## (110)-oriented CsCl-type PtAl surface, 10.9-Å-thick slab
LDA results
remark: doubtful: it includes the strain energy of another functional's geometry
γ_surf: 1.33 J/m^2

## (001)-oriented pyrite-type PtBi₂ surface in Pa-3, no. 205, 10.1-Å-thick slab
PBEsol results
γ_surf: 0.61 J/m^2

## EuMnCoAs2 in I-4m2
PBEsol results
net magnetic moment μ: 1.37 Bohr magnetons per atom

## (11-20)-oriented C₂Si surface in P3m1, no. 156, 4.4-Å-thick slab
WC results
work function φ: 4.87 eV

## WMoS₄ in Cm, no. 8, 2D sheet, layer count 1
PET-OMAD-S+D3(BJ) (machine-learned potential) results
cleaving energy: 0.90 J/m^2

## Bi₂Sb₂STe₅ in Pm, no. 6
PBE+D3(BJ) results
unit cell dimension a: 7.392 angstrom
b lattice parameter: 4.271 angstrom
c-axis lattice parameter: 10.25 angstrom
calculated density: 7.020 g/cc
average nearest-neighbor distance ⟨dNN⟩: 2.944 angstrom
β (conventional cell): 103.1 deg

## (0001)-oriented corundum-type In₂O₃ surface, 4.9-Å-thick slab
HSE06@PBE results
conduction band minimum below the vacuum level: 4.11 eV
experiment: In2O3 (Ia-3): electron affinity = 4.5 eV

## (0001)-oriented D019 Mg₃Sn surface, 12.8-Å-thick slab
PBE results
remark: doubtful: it includes the strain energy of another functional's geometry
γ_surf: 0.47 J/m^2